[r²SCAN] NiAs-type MoN (P63/mmc), at 1.5 GPa: lattice constant a = 2.846 Å, unit cell dimension c = 5.679 Å, ρ_calc = 9.165 g/cm^3, average distance from each atom to its closest neighbor = 2.172 Å, average of the 6 shortest interatomic distances from the Mo site = 2.172 Å [experiment: MoN (hexagonal) at ambient pressure: density = 9.2 g/cm³ (298 K)]
[rVV10] Pd2SeS3 (No. 4), -0.8% biaxial strain in the (001) plane: mean atomic volume = 21 Å³/atom
[r2SCAN+rVV10+SOC] LaY3Zn3Ga (No. 166), R-3m order with 50% unlike pairs (remark: doubtful: it includes the strain energy of another functional's geometry): ΔH_f = -0.4 eV per atom
[LDA] Fe3Pt4Ga (No. 47): net magnetization = 1.2 μ_B/atom
[r²SCAN] Al2B2P3N (No. 156): D(E) averaged from about 0.2 eV below to about 0.2 eV above E_F = 0.021 states/eV per atom
[r²SCAN] Ag6In2SnSb (No. 187): ρ_calc = 8.424 g/cm^3, average distance from each atom to its closest neighbor = 2.766 Å, lattice constant a = 4.691 Å, unit cell dimension c = 11.56 Å, average of the 11 shortest interatomic distances from the Ag site = 3.014 Å
[SCAN] Pb2HgSnS4 (Pmm2): D(E) averaged from about 0.2 eV below to about 0.2 eV above E_F = 0.098 states/eV per atom
[MN12-SX] C4H8N2O4 (C2/m), at 8 GPa: calculated energy gap = 4.7 eV
[HSE06+D3] ScInTe3 (Cmc21), -1.5% uniaxial strain along [100]: calculated E_g (direct) = 1.352 eV, E_strained − E_unstrained = 1.341 meV/atom, uniaxial tensile stress (negative in compression) = -0.829 GPa
[GGA-PBEsol] Ti2CSn MAX phase (P63/mmc): D(E) averaged from about 0.2 eV below to about 0.2 eV above E_F = 0.459 states/eV per atom
[GGA-PBEsol] BaSr2MgP2O (No. 107): ΔH_f = -1.4 eV per atom
[rVV10] Sr3In2O4Te2 (No. 166): D(E) averaged from about 0.4 eV below to about 0.4 eV above E_F = 0.254 states/eV per atom
[rigid-ion Morse (force field)] K2NiF4-type calcium orthogermanate, +0.75% biaxial strain in the (100) plane: E_strained − E_unstrained = 1.185 meV/atom, mean in-plane stress (negative in compression) = 2.130 GPa
[PET-OMat-S (machine-learned potential)] W2Mn4GeSi (No. 123): mean atomic volume = 13 Å³/atom
[r2SCAN+rVV10] CrP2Se6 (R3), -1.5% biaxial strain in the (0001) plane: net magnetization = 0.2 μ_B/atom
[EAM (force field)] FePtPdNi (No. 25): bulk modulus K = 198 GPa
[r²SCAN] Ba2TaSnO6 (No. 123): mean atomic volume = 15 Å³/atom
[r2SCAN+D3(BJ)] Ti3ZrS3Se5 (No. 8), at 8 GPa: mean atomic volume = 19 Å³/atom
[HSE] CaAuHg3 (I4mm): calculated energy gap = 0.0 eV
[HSE06@PBE] Al6AsN5 (Cm): calculated E_g (direct) = 2.169 eV
[LDA] Au2Sn3Pb (No. 224) (remark: without LO-TO splitting): highest optical phonon frequency at Γ = 146 cm⁻¹
[TASK] KVHFBr2 (No. 47), on the lattice of KVHFCl2: D(E) averaged from about 0.2 eV below to about 0.2 eV above E_F = 0.414 states/eV per atom, spin polarization near the Fermi level = 100 %, largest atomic spin magnetic moment = 2.016 Bohr magnetons
[GGA-PBEsol] MgSnPSb (No. 24): ΔH_f = -0.2 eV per atom
[HSE] Zr2AuAl (I4/mmm): calculated energy gap = 0.0 eV
[HSE] B2 TiRu, -0.75% uniaxial strain along [111]: calculated energy gap = 0.0 eV [experiment: unstrained TiRu (B2, Pm-3m): band gap = 0 eV (a metal, no gap)]
[LDA] K2NiCl4 (I4/mmm) (remark: doubtful): mean atomic volume = 22 Å³/atom
[MACE-MPA-0 (machine-learned potential)] Sr2SnTe3 (No. 164): polycrystalline shear modulus in the Voigt-Reuss-Hill approximation = 20.98 GPa, Young's modulus E in the Hill approximation = 52.71 GPa, C11 = 64.45 GPa, C12 = 19.70 GPa, C13 = 26.25 GPa, C33 = 51.55 GPa
[GGA-PBEsol] Mn13Sn3 (No. 221) (remark: doubtful): ΔH_f = 0.1 eV per atom
[r²SCAN] ZnPd2In (No. 123): mean atomic volume = 16 Å³/atom
[HSE] NiCu2 (No. 164): calculated energy gap = 0.0 eV
[rVV10] CuCoSe2 (P-4m2) (remark: not the ground state): net magnetization = 0.5 μ_B/atom
[GGA-PBEsol] AgMnTiS4 (No. 74), -3% biaxial strain in the (001) plane: D(E) averaged from about 0.4 eV below to about 0.4 eV above E_F = 0.473 states/eV per atom, largest atomic spin magnetic moment = 3.011 Bohr magnetons, E_strained − E_unstrained = 7.894 meV/atom, mean in-plane stress (negative in compression) = -2.358 GPa